First-principles data

According to DFT-r2SCAN, Mg diffusion along the Σ11 symmetric tilt grain boundary of fcc Al with boundary plane (113) and tilt axis [1-10] (remark: this method missed its lab check) has a migration energy of the Mg–vacancy pair on Al sites along [1-10] of 0.64 eV and a migration energy of the Mg–vacancy pair on Al sites along [33-2] of 1.02 eV.